tetragonal Sr₂AgCu₃P₄ in P-4m2 / r2SCAN meta-GGA / unit cell dimension a 4.223 Å / c-axis lattice parameter 9.885 Å